DFT results

Calculations on the (100) surface of Au4GaSnSb2 (I4/mmm) (8.4 Å film) with PET-MAD-S 1.6 (machine-learned potential) yield a surface energy of 0.4 J/m². With DFT (r2SCAN), we obtain for a neutral aluminum antisite on the titanium site in Al2TiHf (#123) (32 atoms per supercell) a density of states within about 0.4 eV of the Fermi level of 0.676 states/eV per atom. Calculations on a copper-for-silicon substitution in CsCl-type ruthenium monosilicide (1 of 16 replaced) with DFT (r2SCAN) yield a density of states within about 0.4 eV of the Fermi level of 0.216 states/eV per atom. Calculations on RhCrHf2(110) surface (#123) (d_slab = 9.0 Å) with hybrid DFT (HSE06) yield a magnetic moment of 0.6 μB per atom.